Formula; Space group; Method; Result
Ba₃Y₄O₉; R-3c; DFT-r2SCAN; "least Grüneisen parameter of a zone-centre line above 50 cm⁻¹ 0.59; highest zone-centre line's Grüneisen parameter 1.39; highest zone-centre line's slope with pressure 7.90 cm⁻¹ per GPa; highest vibration at Γ, without the longitudinal shift 647 cm⁻¹; slope with pressure of the highest Raman-active line 6.51 cm⁻¹ per GPa; bulk modulus under hydrostatic pressure 114 GPa"
θ-dinickel silicide; P6₃/mmc; DFT-r2SCAN; "least Grüneisen parameter of a zone-centre line above 50 cm⁻¹ -0.73; highest zone-centre line's Grüneisen parameter 1.62; highest zone-centre line's slope with pressure 2.95 cm⁻¹ per GPa; highest vibration at Γ, without the longitudinal shift 409 cm⁻¹; highest Raman-active line's slope with pressure 2.95 cm⁻¹ per GPa; bulk modulus under hydrostatic pressure 225 GPa"
Pt6Si5; P21/m; DFT-r2SCAN; "least Grüneisen parameter of a zone-centre line above 50 cm⁻¹ 1.32; highest zone-centre line's Grüneisen parameter 1.50; highest zone-centre line's slope with pressure 3.65 cm⁻¹ per GPa; highest vibration at Γ, without the longitudinal shift 475 cm⁻¹; highest Raman-active line's slope with pressure 3.65 cm⁻¹ per GPa; bulk modulus under hydrostatic pressure 196 GPa"
chalcopyrite zinc tin antimonide; -; r2SCAN+rVV10; "least Grüneisen parameter of a zone-centre line above 50 cm⁻¹ -0.43; highest zone-centre line's Grüneisen parameter 1.79; highest Raman-active line's slope with pressure 7.33 cm⁻¹ per GPa; highest zone-centre line's slope with pressure 7.33 cm⁻¹ per GPa; highest vibration at Γ, without the longitudinal shift 205 cm⁻¹; bulk modulus under hydrostatic pressure 50 GPa"
La₂TiIr₄Si₃; P-4m2; DFT-r2SCAN; "least Grüneisen parameter of a zone-centre line above 50 cm⁻¹ 1.43; highest zone-centre line's Grüneisen parameter 1.84; highest zone-centre line's slope with pressure 4.48 cm⁻¹ per GPa; highest vibration at Γ, without the longitudinal shift 413 cm⁻¹; highest Raman-active line's slope with pressure 4.48 cm⁻¹ per GPa; bulk modulus under hydrostatic pressure 169 GPa"
CaBeSi; P6₃/mmc; DFT-r2SCAN; "least Grüneisen parameter of a zone-centre line above 50 cm⁻¹ 0.13; highest zone-centre line's Grüneisen parameter 1.40; highest zone-centre line's slope with pressure 10.80 cm⁻¹ per GPa; highest vibration at Γ, without the longitudinal shift 499 cm⁻¹; highest Raman-active line's slope with pressure 10.10 cm⁻¹ per GPa; bulk modulus under hydrostatic pressure 65 GPa"
Y3ScO6; Ia-3; DFT-r2SCAN; "least Grüneisen parameter of a zone-centre line above 50 cm⁻¹ -0.14; highest zone-centre line's Grüneisen parameter 1.36; highest zone-centre line's slope with pressure 5.35 cm⁻¹ per GPa; highest vibration at Γ, without the longitudinal shift 604 cm⁻¹; slope with pressure of the highest Raman-active line 5.35 cm⁻¹ per GPa; bulk modulus under hydrostatic pressure 154 GPa"
Ta₆Si₅; Ibam; DFT-r2SCAN; "least Grüneisen parameter of a zone-centre line above 50 cm⁻¹ 1.13; highest zone-centre line's Grüneisen parameter 1.42; highest zone-centre line's slope with pressure 3.18 cm⁻¹ per GPa; highest vibration at Γ, without the longitudinal shift 482 cm⁻¹; highest Raman-active line's slope with pressure 3.18 cm⁻¹ per GPa; bulk modulus under hydrostatic pressure 215 GPa"